DFT results

DFT-r2SCAN predicts that a Ga atom (bonded to 4 O; 3.68 Å from the defect) at interstitial H (charge -1; as H on metal; nearest metals Zn at 1.6 Å, Zn at 1.8 Å, Zn at 3.3 Å, Ga at 3.4 Å and Ga at 3.7 Å) in low-density a-InGaZnO4 model with ρ = 5.24 g·cm⁻³ (remark: not checked against measurements; a learned potential made the glass; usually not the lowest form at this charge; without the cell's charged background, about 0.2 eV higher per unit of positive charge; with the core hole its sign may differ) has an initial-state Ga 1s binding-energy shift (relative to its element's mean in the defect-free film) of 0.05 eV and an initial-state Ga 1s binding-energy shift (relative to the same atom without the defect) of 0.13 eV. DFT-r2SCAN predicts that a Ga atom (bonded to 4 O; 2.64 Å from the defect) at interstitial H (charge -1; as a hydroxyl; nearest metals Ga at 2.5 Å, Ga at 2.6 Å, Ga at 2.6 Å, Ga at 2.7 Å and Ga at 3.0 Å) in amorphous Ga2O3 (remark: not checked against measurements; a learned potential made the glass; metals trap two of the electrons, and in HSE06 such forms are almost never as stable as charge +1; without the cell's charged background, about 0.2 eV higher per unit of positive charge; with the core hole its sign may differ) has an initial-state Ga 1s binding-energy shift (relative to its element's mean in the defect-free film) of -0.49 eV and an initial-state Ga 1s binding-energy shift (relative to the same atom without the defect) of -0.42 eV.